Simulation summary

PBEsol gives Ti3Co4Al5 (Pm) a D(E) averaged from about 0.4 eV below to about 0.4 eV above EF of 0.745 states/eV per atom. r²SCAN gives modified-fluorite RuO2 a D(E) averaged from about 0.4 eV below to about 0.4 eV above EF of 0.466 states/eV per atom. r²SCAN gives rutile RhO2 a D(E) averaged from about 0.4 eV below to about 0.4 eV above EF of 0.564 states/eV per atom. LDA gives TiIn3O6 (R3) a D(E) averaged from about 0.4 eV below to about 0.4 eV above EF of 0.281 states/eV per atom and a largest single-site spin moment (m_max) of 0.001 μ_B.